DFT results

Formula	Symmetry	Theory	Result
Ge(BF₄)₂	No. 12	HSE06	theoretical Eg (direct) 6.93 eV; theoretical fundamental gap including spin–orbit effects 6.86 eV
BaPt3GeP	Cmcm	r²SCAN	wavelength at the reflectance minimum 520 nm; reflectivity at the dip 42 %
VCrC	No. 14	r²SCAN	shear elastic modulus 142 GPa; Young's modulus of elasticity 344 GPa; ν 0.21; density 6.09 g/cc; bulk modulus 198 GPa; universal anisotropy index A^U 0.06
Ba₃Mn₂ScO₉	No. 164	r²SCAN+U	Fermi-level DOS projected onto Ba 5d orbitals (per eV per Ba atom) 0.032; Fermi-level DOS projected onto Mn 3d orbitals (per eV per Mn atom) 0.010; Fermi-level DOS projected onto Sc 3d orbitals (per eV per Sc atom) 0.007; Fermi-level DOS projected onto O 2p orbitals (per eV per O atom) 0.48